{"formula": "Co", "sg": "Fm-3m, #225", "case": "diffusion of interstitial Ar, FM, rate-limiting transition state for three-dimensional diffusion, Ar with 6 Co nearest neighbours, host Co displaced from ideal sites", "xc": "RPBE", "shortest argon-cobalt distance [angstrom]": 2.11, "distance from Ar to the nearest ideal Co lattice site (vacant) [angstrom]": 1.14, "Ar jump distance [angstrom]": 1.26}